Computed values

DD-r2SCAN run on monoclinic hafnium(IV) oxide in P21/c, monoclinic, H_i-N_i, spin magnetic moments of 0 and 1 μB in charge states +2 and +1, respectively, metastable in charge state +2 (remark: a lower electronic state was found; one charge is never the lowest (negative U); one vibration describes it poorly; from an extrapolated curve; such barriers missed their lab check, and real ones can be far lower) finished: classical activation energy for electron capture at charge +2, from the CC diagram = 0.04 eV
PBEsol on HSE06 geometries run on diamond cubic elemental silicon in Fd-3m, cubic, In_Si-O_i, charge 0, spin 1/2, about Cs symmetry, nucleus: Si with 1 O at 1.62 Å, 2 Si at 2.30 Å and 1 In at 2.65 Å, with the most spin (remark: the isotropic part lacks core polarization) finished: ²⁹Si a_iso = -73.0 MHz, anisotropic ²⁹Si hyperfine constant b (A∥ = a + 2b) = -24.2 MHz